DFT-HSE06 run on oxygen vacancy near the a-Al2O3/a-In3GaZn2O8 interface, mixed In/Zn coordination (2 In, 2 Zn), 5.2 Å inside a-In3GaZn2O8 from interface 2 (remark: one site in one model; a metastable level; the glass itself may hold the carrier; this method missed its lab check; includes rebonding) finished: vertical level above valence band of amorphous In3GaZn2O8 (charge +1 to 0) = 2.65 eV, relaxation energy after the vertical transition (charge +1 to 0) = 0.83 eV, vertical level above valence band of amorphous In3GaZn2O8 (charge 0 to +1) = 0.73 eV, relaxation energy after the vertical transition (charge 0 to +1) = 1.10 eV, mass-weighted displacement ΔQ between the charge states (+1/0) = 8.2 amu^½ Å